{"compound": "initially bare Mo(100), then modified (added N: 1.3 per nm²)", "system": "recoil ejection of Mo from the surface, kick along the outward normal to the Mo atom, which has 9 Mo-Mo and 1 Mo-N bonds to the surface and lies 0.60 Å below the highest atom, 0.79 nm² cell at 0 K, one trajectory after a recoil of 6.792 eV", "method": "r2SCAN molecular dynamics", "out-of-plane kinetic energy of the molybdenum atom at 15.27 fs [eV]": 5.82, "out-of-plane kinetic energy of the molybdenum atom at 31.71 fs [eV]": 4.58, "out-of-plane kinetic energy of the molybdenum atom at 48.55 fs [eV]": 3.42, "out-of-plane kinetic energy of the molybdenum atom at 68.2 fs [eV]": 2.36, "out-of-plane kinetic energy of the molybdenum atom at 93.46 fs [eV]": 1.48, "out-of-plane kinetic energy of the molybdenum atom at 127.15 fs [eV]": 0.87}